Calculated properties

Sr2CaNbO6 in C2/m
functional: DFT-r2SCAN
remark: has imaginary modes; without LO-TO splitting
top zone-centre optical mode: 745 cm^-1

Sr3Sc2O6 in I4/mmm, mobile holes (h⁺)
functional: r2SCAN+SOC
maximum PF/τ at 300 K: 6.0 ×10¹⁰ W/(m K² s)
maximum PF/τ at 600 K: 15 ×10¹⁰ W/(m K² s)
maximum PF/τ at 900 K: 30 ×10¹⁰ W/(m K² s)